amorphous InGaZnO4 of low density (5.53 g/cm³), In atom (neighbours O at 2.13, 2.13, 2.17, 2.19, 2.24 and 2.25 Å; nearest metal Ga at 3.10 Å; 5.23 Å from the defect) at an O vacancy (charge +1; the missing O was bonded to 1 In, 1 Ga and 1 Zn; nearest metals In at 2.3 Å, Zn at 2.3 Å, Ga at 2.6 Å, Zn at 3.2 Å and Zn at 3.4 Å)
functional: r²SCAN
remark: not checked against measurements; a learned potential made the glass; it may ionize in a larger cell; this method's Ga and In couplings were 30 to 70% too small in two measured radicals; the isotropic part lacks core polarization
isotropic part of the ¹¹⁵In hyperfine tensor: 98.6 MHz
¹¹⁵In A-tensor principal value (smallest by absolute value): 97.9 MHz
¹¹⁵In hyperfine interaction along the principal axis of second-strongest coupling: 98.4 MHz
¹¹⁵In HFCC (largest-magnitude principal component): 99.6 MHz